Simulation summary

interface model of orthorhombic Hf0.5Zr0.5O2(100) on a-SiO2, Hf atom (bonded to 5 O at 1.94 to 2.16 Å; 2.3 Å from the defect's centre; 1.0 Å into the orthorhombic Hf0.5Zr0.5O2 from the interface) at an O vacancy (charge +2; 0.6 Å into the amorphous SiO2 from the interface) in a stack / r²SCAN ΔSCF on HSE06 geometries (remark: atoms' shifts narrowly missed their lab check; one small model of the interface; the alloy is an ordered stand-in; includes a wider rearrangement of the stack; atoms move off their sites; the frozen core made Hf's shifts 21% too large in test molecules) / chemical shift of the Hf 4f line relative to its mean in defect-free orthorhombic Hf0.5Zr0.5O2 0.64 eV
hexagonal niobium(III) nitride (NbN) in No. 187, Ga diffusing by the vacancy mechanism, on N's site, paired with a vacancy of N, rich limits set by the pure elements or spontaneous vacancies, ignoring other compounds / RPBE on r²SCAN geometries (remark: the same calculation in r2SCAN missed its lab check; diffusion in real samples may be far faster) / E_a for diffusion, equilibrium c_v, Nb-rich 4.38 eV / E_a for diffusion, equilibrium c_v, N-rich 6.29 eV
gallium mononitride (GaN), nearest-neighbor Al_{Ga}–N_{i} pair, charge 0, C1 symmetry, local vibrational mode: the 2nd highest of 6, shared by the defect's Al and N / HSE06 at r²SCAN's lattice / harmonic frequency ω 816 cm⁻¹
cubic InAl3As4 in No. 215, W_{i} center, an ordered alloy / DD-RSH-CAM / d_min(W–Al), q = +3 2.72 Å / d_min(W–Al), q = +2 2.59 Å / d_min(W–Al), q = +1 2.58 Å / d_min(W–Al), q = 0 2.56 Å
In-Ga-O in the amorphous phase (In:Ga at. ratio 1:1), O atom (bonded to 3 In at 2.09 to 2.16 Å), defect-free, quenched sample 5 / HSE06 on r²SCAN geometries (remark: such values missed their lab check; a learned potential made the glass) / C_Q (e²qQ/h) of ¹⁷O 4.96 MHz
nickel (Ni), Ni-vacancy-assisted migration of Ni-site Mg, path: the lowest for long-range travel / RPBE (remark: this method missed its lab check) / pressure derivative of the migration barrier, dE_m/dP 1.8 Å^3 / strain derivative of the migration barrier for biaxial strain in the (111) plane (tensile positive), minimum over orientations -37 meV/% / biaxial strain sensitivity of the activation energy for migration, (111) plane, tension positive, signed maximum over orientations -21 meV/% / lowest (signed) strain coefficient of the migration energy among orientations, under uniaxial tension along [100] -80 meV/% / (∂E_m/∂ε)_max over orientations, uniaxial stress along [100], tension positive 47 meV/%
Sb substituted at the Ru position in non-crystalline Ru50Zr50, mean over sites / PBEsol on r²SCAN geometries (remark: not checked against measurements; a learned potential made the glass; some hops differ from the host atom's; sites were chosen for an easy hop of the host's atom) / dopant–vacancy pair binding energy, adjacent Ru vacancy, positive if attractive 0.13 eV
InGaAs2, struck In lattice atom, CuAu-ordered zinc blende structure, bonded to 4 As, 144-atom cell at 0 K, kicked about 3° off [-1-1-1], 67° from pointing at a bonded neighbour, on a line that passes 2.1 Å from the As atom 4.3 Å ahead, one trajectory after a recoil of 9.09 eV / PBEsol on r²SCAN geometries (remark: not checked against measurements) / stored defect energy after relaxation 4.10 eV
C_i near the a-Al2O3/a-InGaZn4O7 interface, 2.0 Å into the amorphous Al2O3 from interface 2, bonded to 1 Al + 2 O at charge +2, bonded to 2 Al + 1 O at charge 0 / HSE06 hybrid DFT (remark: one site in one model) / M_tot (spin) for charge state 0 0.00 μ_B / shortest bond length of the C atom, to O, charge state 0 1.309 Å / IAO partial charge on C (charge state 0) -0.23 e
N vacancy near the interface of a SiO2 layer on the polar faces of Al0.25Ga0.75N, 5.8 Å into the Al0.25Ga0.75N from interface 2, the N face, (000-1), of Al0.25Ga0.75N against SiO2, at a site bonded to 2 Al + 2 Ga / HSE06 hybrid DFT (remark: one site in one model; a metastable level; includes a wider rearrangement of the stack; not converged with the cell's size; an unsure charge correction; this method missed its lab check) / E_t − E_v (+3/+2), Al0.25Ga0.75N 0.91 eV / thermodynamic transition level (+3/+2), energy below the conduction band edge of Al0.25Ga0.75N 2.81 eV / trap energy E_T − E_V for the +3/+2 transition, with respect to the a-SiO2 valence band 1.87 eV / CTL (+3/+2) depth below the a-SiO2 CBM 5.60 eV
antipolar orthorhombic (Pbca) ZrO2 with La on 6.25% of the cation sites and F on 3.12% of the anion sites, stress-free, one quasi-random Zr30La2O62F2 cell / DFT-LDA (remark: not checked against measurements) / theoretical E_gap (counting any defect levels) 3.69 eV
α-cristobalite SiO2(101) slab bearing 4.9 single silanols (≡Si-OH) per square nanometer of surface, band of the antisymmetric Mo-Cl stretch of Cl bonded to Mo (mixed with the skeletal bend at Mo bonded to two Cl, N and two O; one mode per cell) at the reacting site after the step O-MoOCl3* + NH3 → O-MoOCl2(NH2)* + HCl (earlier: MoOCl4 binds at O-H and loses Cl as HCl), 1.6 nm² cell / r²SCAN+rVV10 (remark: the product may have lower forms) / mean bond distance of the stretching bonds 2.392 Å / Cartesian force constant of the bonded pair projected onto the bond axis 7.0 eV/Å²
gallium monoarsenide (GaAs), nearest-neighbor Ga_{As}–S_{As} pair, charge +1, Cs symmetry, atom: the defect's S, with 4 Ga as neighbours / r2SCAN meta-GGA (remark: the ground state's spin is unsure) / highest single-atom vibrational wavenumber with all other atoms frozen 245 cm⁻¹ / Einstein wavenumber along the intermediate principal axis (all other atoms fixed) 238 cm⁻¹ / single-atom vibrational frequency in the softest direction with all other atoms frozen 230 cm⁻¹ / Einstein frequency along the stiffest axis (all other atoms fixed, 64-site supercell, single k-point) 254 cm⁻¹
amorphous In-Zn oxide (In:Zn = 1:2), O atom (bonded to 1 In and 3 Zn; 2.67 Å from the defect) at an O vacancy (charge 0; the missing O was bonded to 2 In and 2 Zn; nearest metals Zn at 1.7 Å, In at 2.1 Å, In at 2.1 Å, Zn at 2.7 Å and Zn at 3.3 Å) / HSE06 on r²SCAN geometries (remark: such values missed their lab check; a learned potential made the glass; it may ionize in a larger cell) / C_Q (e²qQ/h) of ¹⁷O -2.07 MHz
Zn-substituted BAs (F-43m, B-site dopant fraction 6.25%, dopant concentration 2.3×10²¹ cm⁻³), periodic array of neutral dopants, at the undoped r2SCAN lattice, no spin-orbit coupling / LAK on r²SCAN geometries (remark: not checked against measurements) / number of valence-band holes per acceptor 1
amorphous In-Ga-Zn-O (In:Ga:Zn = 2:1:3), Zn atom (bonded to 4 O; 3.00 Å from the defect) (the higher in shift of 2 such) at interstitial H (charge -1; as a hydroxyl; nearest metals In at 2.5 Å, In at 2.5 Å, Zn at 2.9 Å, In at 2.9 Å and Zn at 3.0 Å) / r2SCAN meta-GGA (remark: not checked against measurements; a learned potential made the glass; metals trap two of the electrons, and in HSE06 such forms are almost never as stable as charge +1; includes a lasting rearrangement of the glass; without the cell's charged background, about 0.2 eV higher per unit of positive charge; with the core hole its sign may differ) / Zn 1s binding energy shift without final-state effects, relative to the Zn average in the defect-free film 0.31 eV / defect-induced initial-state shift in the Zn 1s binding energy of the same atom 0.09 eV